formula  system  theory  remark  TS Hirshfeld charge (reacting Si atom) [e]  TS Hirshfeld charge (reacting N atom) [e]  TS Hirshfeld charge (reacting Cl atom) [e]  TS Hirshfeld charge (reacting H atom) [e]
NH2/OH/NH-terminated a-Si2N2O (1.7, 3.4 and 3.4 groups/nm², respectively)  etch step (*O)SiF3 + HCl(g) → *OH + SiClF3(g) (HCl breaking the last Si-O back bond; once the site has reacted with 2 HF; the site also has a dative bond to *NH2), at the Si that starts bonded to F at 1.64, F at 1.64, F at 1.67, N at 1.75 and O at 1.77 Å, whose 1.77 Å bond breaks, 1.18 nm² cell  r2SCAN+rVV10  one patch of a glass that a learned potential made; one site of one small amorphous model; the reference surface relaxed to a lower form; the surface is metastable, as it has a lower form  0.50  -0.31  -0.06  0.07